Q: What does HSE give for N at an interstitial site (N_i) in Al3InAs4 in P-43m (ordered alloy) (remark: a lower state may be missing; this method missed its lab check on levels)?
A: The emission bandwidth at 300 K for electron capture by a center of charge 0 is 0.41 eV.

Task: estimate the DD-RSH-CAM result for Gd substituting for Sn (Gd_Sn) in dizinc stannate in P4122 (remark: a charge may not be stable; this method missed its lab check on levels).
Answer: emission bandwidth at 300 K for electron capture by a center of charge 0 0.72 eV